Relaxed structures from a DFT study of one N2 molecule in amorphous TiSi2O6

They can include metastable forms, forms that only their symmetry keeps from distorting, and reference structures, such as a clean host or a free molecule. Many lattices were held, and may come from another functional. Learned potentials proposed many of the starting structures, and made any amorphous part.

A cell of the film with one added N2 (2 N, 72 O, 24 Si and 12 Ti atoms), relaxed in r2SCAN+rVV10:
110
Lattice="11.795 0.0352 -0.0403 0.0325 11.7829 0.3446 -0.0397 0.3433 11.582" pbc="T T T"
O 5.946 0.806 0.218
Si 5.582 5.547 0.368
O 3.566 1.826 0.478
Si 4.388 0.456 0.558
O 10.95 1.515 0.713
Si 7.398 0.377 0.818
Si 9.586 2.349 0.85
Si 0.113 0.167 0.944
O 4.614 4.48 1.074
O 0.532 7.943 1.108
O 1.713 4.158 1.158
O 3.075 7.269 1.171
O 8.305 1.575 1.485
Ti 3.322 3.287 1.513
O 9.699 3.831 1.458
O 6.126 6.576 1.509
O 1.376 0.476 1.923
O 11.011 10.851 1.963
O 10.921 6.056 2.122
O 7.082 11.13 2.369
O 4.473 11.619 2.437
Si 9.755 5.03 2.549
Si 11.793 7.366 2.482
O 8.353 5.798 2.624
O 2.743 9.539 2.828
Si 6.837 6.252 2.933
Ti 2.903 7.786 2.924
O 3.472 2.665 3.145
O 10.877 8.492 3.182
O 1.32 7.023 3.413
Si 11.047 10.087 3.406
Si 5.782 11.255 3.361
N 10.695 1.797 3.486
Ti 2.168 11.157 3.523
O 6.002 5.077 3.666
O 6.868 7.555 3.912
O 10.103 4.391 3.986
O 5.947 0.679 4.083
O 4.281 7.51 4.063
O 5.567 9.86 4.106
O 0.625 10.459 4.208
N 11.437 1.513 4.263
O 9.802 10.511 4.32
O 3.006 0.257 4.44
O 7.216 2.975 4.552
Si 5.586 8.316 4.571
O 8.452 0.697 4.932
Ti 3.429 2.026 4.918
Si 6.077 4.086 4.938
Si 7.038 1.44 5.043
O 1.846 2.747 5.342
O 4.735 3.31 5.346
Si 10.426 4.879 5.478
O 11.313 6.269 5.529
Si 9.297 11.159 5.691
O 6.509 4.949 6.249
O 5.619 8.286 6.187
O 11.119 3.695 6.309
O 9.137 5.506 6.26
O 8.325 10.09 6.416
O 6.532 1.443 6.562
O 10.508 11.567 6.67
O 3.782 1.266 6.788
Ti 0.895 2.895 6.837
Ti 10.396 7.069 6.892
O 4.357 10.409 7.159
Ti 7.544 5.816 7.409
O 8.485 7.628 7.362
O 11.029 8.705 7.352
Si 5.223 9.105 7.538
O 0.443 1.307 7.591
Si 11.033 0.304 7.749
Si 8.143 9.204 7.758
O 1.936 3.881 7.914
Ti 5.527 1.904 8.023
Si 3.849 11.691 8.017
O 10.936 6.154 8.335
O 6.639 9.436 8.268
O 3.697 5.752 8.517
O 6.273 6.495 8.522
O 9.808 1.018 8.553
O 4.352 8.238 8.586
O 5.014 0.334 8.725
O 4.461 3.252 8.687
O 8.205 4.686 8.688
Si 3.207 4.247 8.841
Si 10.8 9.349 8.85
O 9.185 9.655 8.915
O 11.566 10.778 8.945
O 2.535 11.362 8.897
O 7.065 2.087 9.109
Si 4.793 6.771 9.112
Ti 8.55 1.468 9.744
O 11.246 8.302 9.98
Ti 11.106 6.437 10.091
O 2.632 4.261 10.37
Ti 8.351 4.789 10.449
O 11.731 4.72 10.602
Ti 2.144 10.995 10.63
O 9.421 6.192 10.733
O 4.838 6.692 10.731
O 9.076 3 10.845
O 2.091 9.197 10.796
O 1.393 6.587 10.932
Si 1.424 4.92 11.208
O 6.822 5.073 11.318
O 0.716 11.82 11.444
O 8.281 12.062 11.446
O 3.617 11.498 11.553
Si 1.792 7.958 11.769

A cell of the film with one added N2 (2 N, 72 O, 24 Si and 12 Ti atoms), relaxed in r2SCAN+rVV10:
110
Lattice="11.7657 0.1765 -0.2044 0.1759 11.9293 0.0032 -0.2019 0.0015 11.8138" pbc="T T T"
O 9.069 7.562 0.115
O 11.716 0.559 0.383
O 7.017 2.274 0.519
Si 7.576 8.217 0.461
O 10.148 10.59 0.65
O 3.546 2.419 0.741
O 9.724 2.48 0.841
Si 4.865 7.309 1.078
O 6.495 7.282 1.218
O 4.345 8.837 1.202
O 7.611 9.635 1.224
Ti 11.554 2.149 1.277
Ti 3.052 10.081 1.365
Si 8.318 2.081 1.472
O 8.241 0.469 1.881
Ti 8.879 10.705 1.895
O 1.546 9.29 2.039
Si 2.846 2.891 2.114
O 2.524 4.498 2.096
O 1.46 2.129 2.323
O 4.254 6.458 2.285
O 3.753 11.401 2.384
N 11.213 4.348 2.576
O 8.1 2.923 2.845
Si 2.938 5.795 2.948
O 11.13 8.305 2.912
O 1.708 6.849 3.021
O 10.918 1.544 3.067
O 3.994 2.637 3.233
Si 0.996 8.289 3.181
N 11.063 5.081 3.397
O 6.423 10.822 3.633
O 9.074 9.83 3.679
O 8.848 7.225 3.864
Ti 4.618 11.184 3.936
Si 9.94 8.408 4.006
Si 7.84 2.365 4.336
O 6.317 1.868 4.387
O 3.335 5.38 4.451
Si 10.51 1.149 4.551
Si 4.737 2.164 4.58
O 1.274 8.962 4.647
O 3.954 9.664 4.58
O 8.853 1.135 4.691
O 5.946 5.63 4.901
Ti 7.359 6.809 4.926
Ti 7.447 10.115 4.878
O 11.138 11.512 4.875
O 4.129 0.711 4.988
O 6.726 8.47 5.126
O 8.133 3.581 5.381
Si 4.543 4.992 5.452
O 10.592 8.654 5.493
O 4.624 3.382 5.639
O 11.047 2.048 5.812
Ti 0.21 9.975 5.836
Ti 3.031 9.309 6.13
O 6.945 11.209 6.246
O 8.289 6.335 6.385
O 1.762 10.576 6.48
O 2.528 7.669 6.749
Ti 8.536 4.568 6.815
O 4.133 5.594 6.888
O 8.582 9.477 6.894
O 10.296 4.311 7.254
O 4.292 9.751 7.32
O 1.469 5.323 7.384
Si 2.792 6.259 7.511
Ti 10.931 2.239 7.643
Ti 10.107 8.559 7.601
Si 7.625 10.606 7.603
O 10.872 6.956 7.679
O 11.466 9.9 7.665
O 11.39 0.548 8.138
O 7.256 4.39 8.063
Ti 11.667 5.358 8.068
O 9.281 2.164 8.415
O 8.514 11.678 8.381
O 6.544 9.973 8.592
Si 4.953 9.822 8.791
O 0.306 3.046 8.958
Si 0.25 10.882 8.953
O 3.082 6.466 9.091
O 1.848 10.867 9.116
Si 8.521 1.046 9.321
O 5.683 6.127 9.335
O 9.437 8.546 9.31
Si 7.013 5.236 9.423
O 8.311 6.209 9.606
O 4.554 8.518 9.629
O 4.412 11.106 9.61
O 7.107 1.654 9.78
Si 4.403 6.939 9.887
O 0.189 5.215 10.07
O 11.356 10.733 10.189
Si 2.937 11.476 10.152
O 2.668 1.141 10.305
Si 8.518 7.658 10.295
O 4.842 2.658 10.49
Si 0.728 3.701 10.45
O 2.362 3.7 10.463
O 9.332 0.565 10.63
O 6.95 4.199 10.646
O 7.055 8.356 10.665
Si 6.416 2.68 10.826
Si 3.31 2.483 10.956
Si 10.644 11.598 11.366
O 4.223 6.678 11.472
O 2.613 10.768 11.565
O 0.13 3.039 11.766

A cell of the film with one added N2 (2 N, 72 O, 24 Si and 12 Ti atoms), relaxed in r2SCAN+rVV10:
110
Lattice="11.7657 0.1765 -0.2044 0.1759 11.9293 0.0032 -0.2019 0.0015 11.8138" pbc="T T T"
O 0.348 3.041 -0.003
O 9.078 7.59 0.131
O 11.726 0.526 0.384
O 7.047 2.281 0.526
Si 7.579 8.226 0.477
O 10.132 10.585 0.649
O 3.538 2.426 0.779
O 9.754 2.511 0.866
Si 4.886 7.295 1.099
O 6.516 7.281 1.247
O 4.358 8.819 1.229
O 7.597 9.653 1.227
Ti 11.564 2.104 1.28
Ti 3.063 10.058 1.39
Si 8.342 2.099 1.486
O 8.268 0.482 1.882
Ti 8.872 10.709 1.906
Si 2.828 2.907 2.142
O 2.519 4.511 2.109
O 1.554 9.291 2.074
O 4.272 6.441 2.303
O 1.437 2.157 2.36
O 3.774 11.39 2.387
O 8.112 2.934 2.858
O 11.145 8.298 2.935
Si 2.949 5.793 2.971
O 10.913 1.549 3.069
O 1.73 6.854 3.056
Si 1.008 8.284 3.211
O 3.973 2.648 3.26
O 6.445 10.806 3.642
O 9.079 9.816 3.684
O 8.873 7.202 3.886
Ti 4.639 11.169 3.939
Si 9.949 8.4 4.02
Si 7.843 2.355 4.34
O 6.32 1.855 4.361
O 3.35 5.366 4.47
Si 10.501 1.144 4.551
Si 4.747 2.158 4.579
O 3.963 9.658 4.596
O 8.844 1.111 4.679
O 1.283 8.956 4.679
O 5.957 5.627 4.926
Ti 7.379 6.794 4.945
Ti 7.463 10.106 4.898
O 11.145 11.511 4.874
O 4.145 0.7 4.981
O 6.749 8.457 5.139
O 8.125 3.552 5.408
Si 4.558 4.98 5.471
O 10.594 8.655 5.51
O 4.656 3.369 5.648
O 11.009 2.045 5.816
Ti 0.212 9.979 5.851
Ti 3.035 9.309 6.146
O 6.942 11.207 6.256
O 8.305 6.314 6.404
O 1.764 10.58 6.496
Ti 8.55 4.543 6.835
O 2.556 7.663 6.771
O 4.132 5.564 6.911
O 8.581 9.484 6.905
N 2.137 1.826 7.201
O 10.316 4.316 7.26
O 4.288 9.775 7.338
O 1.472 5.324 7.417
Si 2.804 6.251 7.536
N 3.163 1.605 7.569
Ti 10.951 2.239 7.645
Ti 10.107 8.555 7.612
Si 7.623 10.611 7.616
O 10.878 6.958 7.712
O 11.467 9.898 7.673
O 7.274 4.385 8.09
Ti 11.674 5.357 8.11
O 11.392 0.545 8.152
O 9.292 2.166 8.401
O 8.515 11.683 8.391
O 6.542 9.985 8.611
Si 4.951 9.834 8.81
O 0.269 3.064 9.012
Si 0.248 10.877 8.962
O 3.097 6.459 9.115
O 1.846 10.867 9.133
Si 8.531 1.058 9.32
O 5.7 6.151 9.322
O 9.424 8.55 9.316
Si 7.016 5.242 9.438
O 8.322 6.202 9.643
O 4.549 8.526 9.64
O 4.407 11.109 9.643
O 7.123 1.676 9.783
Si 4.419 6.945 9.899
O 0.216 5.23 10.111
O 11.343 10.717 10.19
Si 2.928 11.452 10.19
Si 8.519 7.661 10.313
O 2.64 1.109 10.394
O 4.838 2.607 10.523
Si 0.732 3.709 10.491
O 2.368 3.674 10.473
O 9.346 0.582 10.632
O 6.906 4.212 10.663
O 7.048 8.347 10.681
Si 6.415 2.679 10.839
Si 3.305 2.462 10.995
Si 10.635 11.584 11.365
O 4.259 6.673 11.485
O 2.598 10.705 11.58

A cell of the film with one added N2 (2 N, 72 O, 24 Si and 12 Ti atoms), relaxed in r2SCAN+rVV10:
110
Lattice="11.7657 0.1765 -0.2044 0.1759 11.9293 0.0032 -0.2019 0.0015 11.8138" pbc="T T T"
O 9.076 7.447 0.34
O 7.097 2.102 0.507
Si 7.614 8.236 0.458
O 0 0.311 0.646
O 10.227 10.486 0.564
O 3.577 2.373 0.76
O 9.787 2.535 0.886
Si 4.836 7.372 1.076
O 6.462 7.376 1.182
O 4.285 8.891 1.159
O 7.628 9.692 1.158
Ti 11.598 2.1 1.27
Ti 2.964 10.091 1.407
Si 8.392 2.04 1.484
Ti 8.985 10.647 1.824
O 8.42 0.419 1.888
Si 2.886 2.904 2.118
O 2.645 4.519 2.053
O 1.509 9.281 2.137
O 1.459 2.225 2.34
O 4.255 6.56 2.324
O 3.618 11.413 2.452
O 8.07 2.864 2.844
O 11.121 8.249 2.945
O 10.96 1.53 3.049
Si 2.97 5.808 2.952
O 1.698 6.803 3.054
Si 0.982 8.232 3.245
O 4.006 2.604 3.257
O 9.036 9.749 3.601
O 6.279 10.857 3.644
O 8.877 7.134 3.885
Si 9.925 8.356 4.027
Ti 4.489 11.191 3.997
Si 7.84 2.305 4.34
O 6.319 1.798 4.422
O 3.372 5.364 4.446
Si 10.531 1.098 4.516
Si 4.747 2.147 4.611
O 8.878 1.092 4.658
O 1.241 8.866 4.731
O 3.906 9.649 4.663
Ti 7.428 10.088 4.718
O 5.993 5.605 4.839
O 11.135 11.449 4.806
Ti 7.417 6.751 4.97
O 4.101 0.723 5.068
O 6.826 8.45 5.147
O 8.124 3.501 5.407
Si 4.598 4.992 5.429
O 10.495 8.701 5.515
O 4.669 3.386 5.647
O 11.089 1.974 5.779
Ti 0.153 9.924 5.851
Ti 2.993 9.299 6.221
O 7.404 11.003 6.254
O 8.316 6.203 6.408
O 1.715 10.56 6.491
Ti 8.587 4.454 6.845
O 2.538 7.647 6.845
O 4.238 5.637 6.859
O 10.368 4.201 7.219
O 1.595 5.229 7.386
O 4.242 9.789 7.415
Si 2.878 6.217 7.529
O 8.598 9.043 7.462
Ti 10.98 2.17 7.601
O 10.955 6.811 7.602
O 11.518 9.829 7.695
Si 7.784 10.421 7.731
Ti 10.248 8.415 7.888
O 11.458 0.485 8.072
O 7.363 4.325 8.15
Ti -0.003 5.06 8.223
O 9.318 2.061 8.361
O 8.699 11.505 8.482
O 6.507 10.132 8.624
O 0.386 2.956 8.921
Si 4.96 9.819 8.86
Si 0.323 10.842 8.921
O 3.209 6.372 9.104
O 1.917 10.83 9.107
Si 8.602 0.956 9.32
Si 7.135 5.141 9.529
O 5.814 6.046 9.46
O 4.708 8.435 9.625
O 7.162 1.534 9.749
O 9.919 8.236 9.675
O 8.455 6.068 9.778
O 4.41 11.005 9.807
Si 4.507 6.869 9.916
O 0.234 5.119 10.026
O 11.427 10.746 10.162
Si 2.919 11.439 10.222
O 2.682 1.107 10.325
Si 0.789 3.614 10.419
O 4.901 2.546 10.513
O 2.425 3.651 10.463
Si 8.748 7.491 10.49
N 1.102 7.97 10.499
O 7.321 8.344 10.628
O 9.429 0.599 10.665
O 7.031 4.058 10.706
Si 6.481 2.541 10.827
Si 3.36 2.431 10.973
Si 10.717 11.569 11.354
O 4.227 6.668 11.496
N 1.244 7.545 11.517
O 2.454 10.79 11.624
O 0.174 2.946 11.723

A cell of the film with one added N2 (2 N, 72 O, 24 Si and 12 Ti atoms), relaxed in r2SCAN+rVV10:
110
Lattice="11.7657 0.1765 -0.2044 0.1759 11.9293 0.0032 -0.2019 0.0015 11.8138" pbc="T T T"
O 8.855 7.595 0.315
Si 7.438 8.467 0.354
O 11.711 0.496 0.46
O 7.112 2.045 0.51
O 10.195 10.478 0.502
O 3.457 2.312 0.685
O 9.771 2.607 0.865
Si 4.61 7.711 0.987
O 7.519 9.922 1.048
O 6.231 7.681 1.055
Ti 11.563 2.14 1.247
O 4.106 9.218 1.259
N 5.874 4.592 1.38
Ti 2.685 10.301 1.42
Si 8.407 2.061 1.489
Ti 8.968 10.674 1.771
O 8.503 0.454 1.92
O 2.658 4.578 1.918
Si 2.842 2.953 2.034
N 6.656 5.095 1.989
O 1.31 9.296 2.067
O 4.039 6.778 2.154
O 1.394 2.345 2.331
O 3.303 11.611 2.496
O 8.054 2.89 2.835
Si 2.862 5.895 2.817
O 10.963 8.255 2.9
O 10.915 1.594 3.034
O 1.523 6.803 2.957
O 3.975 2.655 3.164
Si 0.822 8.239 3.184
O 8.886 9.748 3.525
O 6.098 10.953 3.593
O 8.741 7.141 3.853
Ti 4.31 11.288 3.945
Si 9.777 8.37 3.989
Si 7.778 2.381 4.34
O 3.307 5.475 4.307
O 6.248 1.897 4.41
Si 10.459 1.149 4.489
Si 4.667 2.225 4.554
O 3.733 9.732 4.59
Ti 7.284 10.146 4.612
O 8.814 1.176 4.67
O 1.091 8.869 4.673
O 11.007 11.476 4.739
O 5.89 5.667 4.809
O 4.012 0.812 5.032
Ti 7.302 6.808 4.961
O 6.702 8.518 5.092
O 8.038 3.589 5.397
Si 4.471 5.075 5.35
O 10.339 8.736 5.473
O 4.524 3.471 5.572
Ti 11.771 10.12 5.584
O 11.04 2.003 5.759
O 7.472 11.03 6.149
Ti 2.859 9.389 6.167
O 8.213 6.273 6.399
O 1.555 10.624 6.409
O 4.094 5.722 6.774
Ti 8.474 4.531 6.854
O 2.431 7.751 6.853
O 10.251 4.247 7.236
O 1.461 5.313 7.306
O 4.107 9.984 7.309
Si 2.749 6.29 7.481
O 8.459 9.026 7.5
Ti 10.891 2.208 7.572
O 10.838 6.848 7.623
O 11.412 9.863 7.655
Si 7.737 10.471 7.66
Ti 10.136 8.453 7.898
Ti 11.676 5.275 8.012
O 11.385 0.529 8.058
O 7.215 4.435 8.138
O 9.226 2.082 8.335
O 8.701 11.494 8.441
O 6.381 10.365 8.475
Si 4.914 9.777 8.691
O 0.317 2.994 8.863
Si 0.259 10.873 8.868
O 4.915 8.212 9.034
O 1.858 10.842 9.028
O 3.085 6.374 9.062
Si 8.567 0.941 9.291
Si 7.043 5.129 9.592
O 7.104 1.446 9.746
O 9.842 8.283 9.69
O 5.612 5.832 9.788
O 8.271 6.185 9.781
Si 4.407 6.902 9.815
O 4.277 10.611 9.92
O 0.252 5.138 10.004
O 11.408 10.766 10.128
O 2.892 1.026 10.172
Si 2.877 11.362 10.176
Si 0.776 3.612 10.362
O 2.411 3.573 10.356
Si 8.6 7.612 10.462
O 7.219 8.55 10.522
O 9.42 0.623 10.632
O 4.935 2.635 10.552
O 7.207 3.958 10.676
Si 6.513 2.504 10.829
Si 3.379 2.393 10.901
O 3.963 7.212 11.337
Si 10.697 11.58 11.324
O 2.248 10.918 11.589
O 0.165 2.93 11.663
